ωB97M-V/C-PCM//B3LYP-D4 predicts that the aqueous cleavage of the In-O bond of [In(OH)3-OSi(OH)3]⁻ (a cluster model of a silicate of In) by acid hydrolysis with H3O⁺ (with 3 extra water molecules treated explicitly, 1 mol L⁻¹ etchant, via hydrolysis) (remark: this method missed its lab check; the metal has fewer neighbors than in many solids, so may react far more easily than its film; the metal may hold too few waters; ωB97M-V's barriers on metals are below measured ones; forms with a further bridge, which can be much lower, were left out) has a Gibbs free energy of activation ΔG‡ at 25 °C for the greatest climb from the reactants or any previously reached minimum of 47.0 kJ/mol and a common logarithm of the transition-state theory (TST) rate per bond per second in 1 molar etchant at 25 °C of 4.6.

r²SCAN-D4/SMD//B3LYP-D4 gives the cleavage of the Ge–Si bond by aqueous HF₂⁻ in the Ge(SiH₃)₃-SiH₃ cluster model of SiGe (extra explicit H2O: 3, etchant: 1 mol/L, pathway: direct, no adduct) (remark: this method missed its lab check; ωB97M-V's barriers for Ge and SiGe are far above those from measured etch rates) a Gibbs free energy of activation ΔG‡ at 25 °C for the greatest climb from the reactants or any previously reached minimum of 177.1 kJ/mol and a common logarithm of the transition-state theory (TST) rate per bond per second in 1 molar etchant at 25 °C of -18.2.

LC-ωPBE-D3(BJ)/SMD//B3LYP-D4 predicts that Si-O scission by HF₂⁻(aq) in Si(CH₃)₃-OSi(OH)₃ (silylated oxide/low-k cluster model) (explicit solvation by 3 further H2O, 1 mol dm⁻³ etchant, by an associative mechanism) (remark: this method missed its lab check) has a Gibbs free energy of activation ΔG‡ at 25 °C for the greatest climb from the reactants or any previously reached minimum of 94.3 kJ/mol and a common logarithm of the transition-state theory (TST) rate per bond per second in 1 molar etchant at 25 °C of -3.7.

LC-ωPBE-D3(BJ)/SMD//B3LYP-D4 predicts that HF-mediated Si–N bond breaking with H₃O⁺ participation in the Si(OH)₃-NHSiF₃ cluster model of SiN_x in aqueous media (3 additional explicit water molecules, 1 M preassociated etchant, alternative associative pathway, not the lowest path found) (remark: this method missed its lab check; ωB97M-V's Si-N barriers are far below those from measured etch rates) has a Gibbs free energy of activation ΔG‡ at 25 °C for the greatest climb from the reactants or any previously reached minimum of 62.9 kJ/mol.

r²SCAN-D4/SMD//B3LYP-D4 predicts that the aqueous cleavage of the Si-O bond of Si(NH2)(OH)2-OSiH3 (a cluster model of silicon oxynitride) by HF2⁻ (3 further explicit waters, etchant at 1 mol/L, a second alternative to the lowest path found, associative path) (remark: this method missed its lab check) has a Gibbs free energy of activation ΔG‡ at 25 °C for the greatest climb from the reactants or any previously reached minimum of 73.2 kJ/mol.

PBE0-D3(BJ)/SMD//B3LYP-D4 gives the aqueous cleavage of the Si-N bond of SiH(NH2)2-NHSiH3 (a cluster model of hydrogen-rich nitride or polysilazane) by F⁻ (explicit solvation by 3 further H2O, 1 mol dm⁻³ etchant, by an associative mechanism) (remark: this method missed its lab check; ωB97M-V's Si-N barriers are far below those from measured etch rates) a Gibbs free energy of activation ΔG‡ at 25 °C for the greatest climb from the reactants or any previously reached minimum of 71.8 kJ/mol and a common logarithm of the transition-state theory (TST) rate per bond per second in 1 molar etchant at 25 °C of 0.2.

PBE0-D3(BJ)/SMD//B3LYP-D4 gives Si–Si oxidation by HO₂⁻(aq) in silicon modeled as the SiH₂(OH)-SiF₃ cluster (3 extra explicit H2O, [etchant] = 1 M, multistep oxidation, not the lowest path found) (remark: this method missed its lab check) a Gibbs free energy of activation ΔG‡ at 25 °C for the greatest climb from the reactants or any previously reached minimum of 23.2 kJ/mol.

ωB97M-V/SMD//B3LYP-D4 predicts that the aqueous cleavage of the Si-O bond of Si(OH)3-OAs(OH)2 (a cluster model of arsenic-doped oxide) by HF with H3O⁺ (3 further explicit waters, etchant at 1 mol/L, its parts already together, an alternative to the lowest path found, associative path) (remark: this method missed its lab check) has a Gibbs free energy of activation ΔG‡ at 25 °C for the greatest climb from the reactants or any previously reached minimum of 53.4 kJ/mol.

PBE0-D3(BJ)/SMD//B3LYP-D4 predicts that the aqueous cleavage of the Si-Ge bond of Si(OSiH3)(GeH3)2-GeH3 (a cluster model of SiGe under its native oxide) by F⁻ (extra explicit waters: 3, etchant: 1 M, mechanism: associative, path: alternative to the lowest found) (remark: this method missed its lab check; rough, as a constrained structure stands in for a saddle; ωB97M-V's barriers for Ge and SiGe are far above those from measured etch rates) has a Gibbs free energy of activation ΔG‡ at 25 °C for the greatest climb from the reactants or any previously reached minimum of 75.0 kJ/mol.

ωB97M-V/SMD//B3LYP-D4 predicts that the reaction in which water, assisted by HF, cleaves the B–F bond of [B(OH)₃-F]⁻ in aqueous solution (3 extra explicit H2O, [etchant] = 1 M, dissociative mechanism) (remark: this method missed its lab check) has a Gibbs free energy of activation ΔG‡ at 25 °C for the greatest climb from the reactants or any previously reached minimum of 34.8 kJ/mol, a common logarithm of the transition-state theory (TST) rate per bond per second in 1 molar etchant at 25 °C of 6.7 and a per-bond log_10(k_TST/L mol⁻¹ s⁻¹) at 25 °C in the dilute limit of 6.7.

r²SCAN-D4/SMD//B3LYP-D4 predicts that aqueous-phase oxidative attack of H₂O₂ on the Ge–Ge bond of a GeHF₂-GeH₃ cluster representing germanium (3 additional explicit water molecules, 1 M etchant, stepwise oxidation) (remark: this method missed its lab check; ωB97M-V's barriers for Ge and SiGe are far above those from measured etch rates) has a Gibbs free energy of activation ΔG‡ at 25 °C for the greatest climb from the reactants or any previously reached minimum of 68.7 kJ/mol and a common logarithm of the transition-state theory (TST) rate per bond per second in 1 molar etchant at 25 °C of 0.8.

LC-ωPBE-D3(BJ)/SMD//B3LYP-D4 gives the cleavage of the Hf–O bond by aqueous OH⁻ in the Hf(OH)₂F-OHf(OH)₃ cluster model of HfO₂ (with 3 extra water molecules treated explicitly, 1 mol L⁻¹ etchant, via hydrolysis) (remark: this method missed its lab check; the metal has fewer neighbors than in many solids, so may react far more easily than its film; the metal may hold too few waters; ωB97M-V's barriers on metals are below measured ones; forms with a further bridge, which can be much lower, were left out) a Gibbs free energy of activation ΔG‡ at 25 °C for the greatest climb from the reactants or any previously reached minimum of 57.5 kJ/mol and a common logarithm of the transition-state theory (TST) rate per bond per second in 1 molar etchant at 25 °C of 2.7.

r²SCAN-D4/SMD//B3LYP-D4 gives the aqueous cleavage of the Sn-O bond of Sn(OH)3-OSn(OH)3 (a cluster model of SnO2) by water (4 further explicit waters, in pure water, hydrolysis) (remark: this method missed its lab check; the metal has fewer neighbors than in many solids, so may react far more easily than its film; the metal may hold too few waters; ωB97M-V's barriers on metals are below measured ones; forms with a further bridge, which can be much lower, were left out) a Gibbs free energy of activation ΔG‡ at 25 °C for the greatest climb from the reactants or any previously reached minimum of 41.3 kJ/mol and a log10 of the Eyring rate constant per bond (s⁻¹) in pure water at 25 °C of 5.6.

ωB97M-V/SMD//B3LYP-D4 gives the aqueous cleavage of the Si-N bond of Si(NH2)2(OH)-NHSiH3 (a cluster model of silicon nitride) by H2SO4 (3 further explicit waters, etchant at 1 mol/L, its parts already together, associative path) (remark: this method missed its lab check; probably overstates the barrier, as another protonated group would leave first; ωB97M-V's Si-N barriers are far below those from measured etch rates) a Gibbs free energy of activation ΔG‡ at 25 °C for the greatest climb from the reactants or any previously reached minimum of 38.2 kJ/mol and a lg(k/s⁻¹) per bond from Eyring theory at 25 °C and c(preassociated etchant) = 1 mol/L of 6.1.

r²SCAN-D4/SMD//B3LYP-D4 predicts that the aqueous cleavage of the Ge-H bond of Ge(GeH3)2(OH)-H (a cluster model of germanium) by water (3 further explicit waters, in pure water, direct path with no adduct) (remark: this method missed its lab check; ωB97M-V's barriers for Ge and SiGe are far above those from measured etch rates) has a Gibbs free energy of activation ΔG‡ at 25 °C for the greatest climb from the reactants or any previously reached minimum of 134.7 kJ/mol and a log10 of the Eyring rate constant per bond (s⁻¹) in pure water at 25 °C of -10.8.

ωB97M-V/C-PCM//B3LYP-D4 predicts that the aqueous-phase reaction of F⁻ with the gallium silicate model cluster Si(OH)₃–OGa(OH)₂(H₂O) that breaks the Si–O bond (explicit solvation by 3 further H2O, 1 mol dm⁻³ etchant, by an associative mechanism) (remark: this method missed its lab check; a lower path may exist; the metal has fewer neighbors than in many solids, so may react far more easily than its film; the metal may hold too few waters; forms with a further bridge, which can be much lower, were left out) has a Gibbs free energy of activation ΔG‡ at 25 °C for the greatest climb from the reactants or any previously reached minimum of 66.1 kJ/mol and a common logarithm of the transition-state theory (TST) rate per bond per second in 1 molar etchant at 25 °C of 1.2.

ωB97M-V/SMD//B3LYP-D4 gives the aqueous cleavage of the Si-O bond of Si(OH)2-O in the ring Si(OH)2O(Si(OH)2O)2 (a cluster model of strained SiO2) by water (model with 3 extra explicit waters, reacting associatively in pure water) (remark: this method missed its lab check) a Gibbs free energy of activation ΔG‡ at 25 °C for the greatest climb from the reactants or any previously reached minimum of 86.4 kJ/mol and a log10 of the Eyring rate constant per bond (s⁻¹) in pure water at 25 °C of -2.3.

PBE0-D3(BJ)/SMD//B3LYP-D4 gives Ge-O bond cleavage in Ge(OH)₃-OH by H₃PO₄ in aqueous solution (extra explicit waters: 3, etchant: 1 M, mechanism: associative, path: alternative to the lowest found) (remark: this method missed its lab check) a Gibbs free energy of activation ΔG‡ at 25 °C for the greatest climb from the reactants or any previously reached minimum of 40.9 kJ/mol.

ωB97M-V/SMD//B3LYP-D4 gives the aqueous cleavage of the Ge-O bond of GeCl2(OH)-OGeH3 (a cluster model of GeO2) by HF2⁻ (3 further explicit waters, etchant at 1 mol/L, associative path) (remark: this method missed its lab check) a Gibbs free energy of activation ΔG‡ at 25 °C for the greatest climb from the reactants or any previously reached minimum of 32.9 kJ/mol, a common logarithm of the transition-state theory (TST) rate per bond per second in 1 molar etchant at 25 °C of 7.0 and a per-bond log_10(k_TST/L mol⁻¹ s⁻¹) at 25 °C in the dilute limit of 7.0.

ωB97M-V/C-PCM//B3LYP-D4 gives Si–C bond cleavage by aqueous OH⁻ in the low-k organosilicate cluster model SiF₃-CH₃ (explicit solvation by 6 further H2O, 1 mol dm⁻³ etchant, by an associative mechanism) (remark: this method missed its lab check) a Gibbs free energy of activation ΔG‡ at 25 °C for the greatest climb from the reactants or any previously reached minimum of 140.1 kJ/mol and a common logarithm of the transition-state theory (TST) rate per bond per second in 1 molar etchant at 25 °C of -11.8.

ωB97M-V/SMD//B3LYP-D4 gives the aqueous cleavage of the B-O bond of B(OH)2-OSi(OH)3 (a cluster model of borosilicate glass) by HF with H3PO4 (associative mechanism, 3 additional explicit waters, preformed etchant complex at 1 mol/L) (remark: this method missed its lab check) a Gibbs free energy of activation ΔG‡ at 25 °C for the greatest climb from the reactants or any previously reached minimum of 50.3 kJ/mol and a lg(k/s⁻¹) per bond from Eyring theory at 25 °C and c(preassociated etchant) = 1 mol/L of 4.0.

LC-ωPBE-D3(BJ)/SMD//B3LYP-D4 gives the oxidation of the Si-Si bond in the silicon cluster model Si(SiH₃)₂(OH)-SiH₃ by H₂O₂ in aqueous solution (1 further explicit water, etchant at 1 mol/L, multistep oxidation) (remark: this method missed its lab check) a Gibbs free energy of activation ΔG‡ at 25 °C for the greatest climb from the reactants or any previously reached minimum of 142.6 kJ/mol and a common logarithm of the transition-state theory (TST) rate per bond per second in 1 molar etchant at 25 °C of -12.2.

r²SCAN-D4/SMD//B3LYP-D4 gives the breaking of the silicon-silicon bond in Si(OH)₃-SiH₃ (a molecular model of silicon) by H₃PO₄ under aqueous conditions (explicit solvation by 3 further H2O, 1 mol dm⁻³ etchant, by an associative mechanism) (remark: this method missed its lab check) a Gibbs free energy of activation ΔG‡ at 25 °C for the greatest climb from the reactants or any previously reached minimum of 91.7 kJ/mol and a common logarithm of the transition-state theory (TST) rate per bond per second in 1 molar etchant at 25 °C of -3.3.

LC-ωPBE-D3(BJ)/SMD//B3LYP-D4 gives the aqueous ZrF₃-OZr(OH)₃ + HF reaction (Zr–O cleavage, ZrO₂ cluster model) (+3 explicit H₂O, c(etchant) = 1 mol/L, metal first coordinates the entering group, alternative to the most favorable path found) (remark: this method missed its lab check; the metal has fewer neighbors than in many solids, so may react far more easily than its film; the metal may hold too few waters; ωB97M-V's barriers on metals are below measured ones; forms with a further bridge, which can be much lower, were left out) a Gibbs free energy of activation ΔG‡ at 25 °C for the greatest climb from the reactants or any previously reached minimum of 59.6 kJ/mol.